Calculated properties

## copper dialuminide (space group I4/mcm, tetragonal), helium interstitial migration, highest saddle point on the [001] migration path, He adjacent to 4 Al and 4 Cu
r2SCAN results
nearest He–Al separation: 2.33 Å
nearest He–Cu separation: 2.99 Å
distance from He to the nearest ideal Al lattice site: 1.81 Å
He hop length: 2.40 Å